Calculated properties

Formula & Case & Method & Remark & Result \\
\hline
amorphous SiO2 with 4.1 OH/nm² & reaction [CH3O3S]* + HfCp(NMe2)3 → NMe2* + [CH3O3S]Hf(C5H5)(NMe2)2 (HfCp(NMe2)3 = (cyclopentadienyl)tris(dimethylamido)hafnium) at a full inhibitor layer of methanesulfonic acid (bound by MeSO3H + OH* → CH3SO3* + H2O; 3.4 per nm²), A = 1.45 nm², P = 10 Pa & transition-state theory on rev-vdW-DF2//r2SCAN+rVV10 & not checked against measurements; an unconfirmed saddle; one patch of a glass that a learned potential made; the slab has a lower form; with estimated vibrations & Arrhenius activation energy E_a with the adsorbed state as initial state, T = 250 °C 1.54 eV; log10(k/s⁻¹) from the adsorbed state at 250 °C -4.6; decadic logarithm of the reverse reaction rate constant, k in s⁻¹, at 250 °C -6.3; log10 of the reactive uptake coefficient at 250 °C -18.3 \\
clean W(110) surface & reaction Ru(EtCp)(dmpd) → Ru(dmpd)* + EtCp* (Ru(EtCp)(dmpd) = (2,4-dimethylpentadienyl)(ethylcyclopentadienyl)ruthenium), A = 1.13 nm², P = 10 Pa & transition-state theory on r2SCAN+rVV10 & this method missed its lab check on sticking probabilities; a higher saddle may lie on the way; crowded by its periodic images; the adsorbed molecule has a nearly broken bond; the saddle may be that of another motion & Arrhenius activation energy E_a with the adsorbed state as initial state, T = 250 °C 1.17 eV; log10 A (s⁻¹), reaction from the adsorbed state, 250 °C 14.5; log10(k/s⁻¹) from the adsorbed state at 250 °C 3.3 \\